Computed values

Within r2SCAN+rVV10, monoclinic Cd$_2$Sn$_2$As$_3$P (C2, no. 5) is found to have a shear modulus of 26.8 GPa, an elastic modulus (E) of 70.0 GPa, a lateral contraction ratio ν of 0.31, a mass per unit volume of 5.47 g/cm3, a bulk modulus under hydrostatic loading of 60.0 GPa and a universal anisotropy index A^U of 0.77.
Within r²SCAN, monoclinic VNi$_2$Pt$_2$ (C2/c, no. 15) is found to have an avg. Bader charge (V) of 1.33 e, an avg. Bader charge (Ni) of 0.05 e and an avg. Bader charge (Pt) of -0.72 e.
Within r2SCAN+rVV10 shifted to the HSE06 gap, monoclinic Cs$_2$Ce$_2$CdS$_6$ (C2/m, no. 12) is found to have a theoretical absorption threshold measured from the band-gap energy of 0.11 eV, a threshold energy for direct absorption of 10 per micrometer of 2.52 eV, an α at 589 nm (direct transitions only) of 0.00 per μm and a limiting efficiency of a 0.5-micrometre-thick solar cell based on the direct absorption spectrum of 13.7 %.
Within r²SCAN, monoclinic K$_3$OsBr$_2$F$_6$ (C2/m, no. 12) is found to have a hole effective mass along [010] of 2.0 m_0 and a hole effective mass along the c axis of 7.5 m_0.